{"formula": "Y2PtAl", "sg": "Amm2", "xc": "PET-MAD-S 1.6 (machine-learned potential)", "G_VRH [GPa]": 22.25, "aggregate Young's modulus Y (VRH) [GPa]": 60.73, "ν_VRH": 0.365, "polycrystalline longitudinal sound velocity [km/s]": 3.874, "polycrystalline shear wave velocity [km/s]": 1.788, "θD^el [K]": 208.3}
{"formula": "Si5C", "sg": "P-6m2", "case": "-1% uniaxial strain along [1-100]", "xc": "hybrid DFT (HSE06)", "mean atomic volume [A^3/atom]": 16.5}
{"formula": "Ga2AlN2P", "sg": "Imm2", "case": "+2.4% biaxial strain in the (001) plane, other dimensions held", "xc": "PET-MAD-S 1.6 (machine-learned potential)", "strain energy per atom [meV atom⁻¹]": 14.40, "average in-plane normal stress (+ tensile, − compressive) [GPa]": 6.624}
{"formula": "MgLaCu2P2", "sg": "P-3m1", "xc": "HSEsol", "mean density of states in a window of roughly ±0.2 eV centred on EF [states/eV per atom]": 0.224, "G_VRH [GPa]": 44.35, "aggregate Young's modulus Y (VRH) [GPa]": 115.1, "C11 [GPa]": 217.0, "C12 [GPa]": 66.77, "C13 [GPa]": 59.71}
{"formula": "MgSn", "sg": "Pm-3m", "xc": "rVV10", "mean density of states in a window of roughly ±0.2 eV centred on EF [states/eV per atom]": 0.481}
{"formula": "Nb6GePt", "sg": "Pm-3", "xc": "PET-OMat-S (machine-learned potential)", "mean atomic volume [A^3/atom]": 17.4}
{"formula": "CsNaCdSe2", "sg": "I-4m2", "xc": "DFT-PBEsol", "remark": "doubtful", "static dielectric constant κ": 11.8}
{"formula": "HfCr2SiC4", "sg": "P3m1", "xc": "DFT-PBEsol", "mean atomic volume [A^3/atom]": 11.3}
{"formula": "NaLiCdO2", "sg": "P3m1", "case": "(11-20) biaxial strain, ε = -3%", "xc": "r2SCAN+D4", "remark": "without LO-TO splitting", "highest-frequency Γ mode without LO–TO splitting [cm-1]": 519}
{"formula": "TiRhAl", "sg": "P63/mmc", "xc": "DFT-PBEsol", "remark": "without LO-TO splitting", "highest-frequency Γ mode without LO–TO splitting [cm-1]": 337}
{"formula": "RhPt2Sn", "sg": "P4/mmm", "case": "-1.2% axial strain in the [110] direction", "xc": "WC", "mean density of states in a window of roughly ±0.2 eV centred on EF [states/eV per atom]": 0.643, "avg. Fermi velocity vF [10⁵ m/s]": 3.016}
{"formula": "YScZr", "sg": "I4mm", "xc": "SevenNet-l3i5 (machine-learned potential)", "bulk elastic modulus [GPa]": 61}
{"formula": "MgZn2S3", "sg": "P3m1", "case": "(0001) biaxial strain, ε = -0.5%", "xc": "DFT-PBEsol", "strain energy per atom [meV atom⁻¹]": 0.612, "average in-plane normal stress (+ tensile, − compressive) [GPa]": -0.693}
{"formula": "Al2NP", "sg": "P3m1", "case": "-0.5% biaxial strain in the (0001) plane", "xc": "DFT-PBEsol", "remark": "without LO-TO splitting", "highest-frequency Γ mode without LO–TO splitting [cm-1]": 719}
{"formula": "BeHg3S2Se2", "sg": "Fmm2", "case": "(001) biaxial strain, ε = -2%", "xc": "DFT (r2SCAN)", "mean atomic volume [A^3/atom]": 23.7}
{"formula": "ScMnFeCo3", "sg": "R3m", "xc": "DFT (LDA)", "mean density of states in a window of roughly ±0.4 eV centred on EF [states/eV per atom]": 1.150, "spin polarization around the Fermi energy [%]": -33.87, "maximum local spin moment [μ_B]": 3.399}